Computed values

Pt₂CoNi₄Al₇ [Pm, No. 6] | r²SCAN | mean distance from Ni to its 8 nearest neighbours 2.504 Å | mean distance from Co to its 8 nearest neighbours 2.485 Å